Computed values

We ran HSE12 on the (010) surface of InTiF5 (space group Imm2) (4.5 Å film) (remark: doubtful: it includes the strain energy of another functional's geometry) and found that its surface energy per unit area is 0.13 J/m^2.

When the (100) tetragonal LiCdPSe$_4$ surface (space group #82) (slab thickness = 9.3 Å) is calculated with MACE-MPA-0 (machine-learned potential), the surface energy per unit area is 0.21 J/m^2.

When the (010) monoclinic ordered Cd$_{0.5}$Zn$_{0.5}$S surface (space group #8) (slab thickness = 3.9 Å) is calculated with PBEsol, the surface energy per unit area is 0.38 J/m^2.

We ran r2SCAN+D3(BJ) on the (010) surface of YPdGa2 (space group Cmcm) (15.0 Å film) and found that its surface energy per unit area is 1.50 J/m^2.

We ran r2SCAN+SOC on the (10$\bar{1}$0) trigonal Sc$_3$Ru$_2$Ir surface (space group #164) (slab thickness = 11.7 Å) (remark: doubtful: it includes the strain energy of another functional's geometry) and found that its surface energy per unit area is 2.28 J/m^2.

When the (11-20) surface of Ag2Cu4Al (space group R3m) (5.5 Å film) is calculated with EAM (force field), the surface energy per unit area is 1.34 J/m^2.

When the (010) monoclinic ordered In$_{0.25}$Ga$_{0.75}$P$_{0.5}$As$_{0.5}$ surface (space group #8) (slab thickness = 10.0 Å) is calculated with BLYP+D3 (remark: doubtful: it includes the strain energy of another functional's geometry), the surface energy per unit area is 0.84 J/m^2.

When the (100) tetragonal Cs$_2$N$_3$Br surface (space group #127) (slab thickness = 9.4 Å) is calculated with HSE06, the surface energy per unit area is 0.14 J/m^2.

When the (10-10) surface of Mg2Si (space group P-62m) (12.2 Å film) is calculated with r2SCAN+rVV10 (remark: doubtful: it includes the strain energy of another functional's geometry), the surface energy per unit area is 1.04 J/m^2.

When the (11-20) surface of SrAu6Ge (space group R-3m) (13.7 Å film) is calculated with PET-OMat-S (machine-learned potential), the surface energy per unit area is 0.63 J/m^2.

When the (10-11) surface of PdNi2 (space group P-3m1) (8.8 Å film) is calculated with PET-OMat-S (machine-learned potential), the surface energy per unit area is 1.78 J/m^2.

When the (010) monoclinic Y$_2$Fe$_2$CSn$_2$ surface (space group #12) (slab thickness = 6.1 Å) is calculated with r²SCAN (remark: doubtful), the surface energy per unit area is 1.39 J/m^2.

When the (10$\bar{1}$0) rhombohedral LaRu$_2$NiGa$_4$ surface (space group #166) (slab thickness = 4.8 Å) is calculated with HSE12s (remark: doubtful: it includes the strain energy of another functional's geometry), the surface energy per unit area is 1.49 J/m^2.

We ran r2SCAN+SOC on the (110) orthorhombic Sc$_5$Si$_2$Te$_2$ surface (space group #64) (slab thickness = 12.9 Å) (remark: doubtful: it includes the strain energy of another functional's geometry) and found that its surface energy per unit area is 1.32 J/m^2.

We ran PBEsol on the (010) surface of InAl2P3 (space group Cc) (17.8 Å film) and found that its surface energy per unit area is 0.85 J/m^2.

We ran PBEsol on the (100) surface of LuFe2Si2 (space group I4/mmm) (3.9 Å film) and found that its surface energy per unit area is 2.39 J/m^2.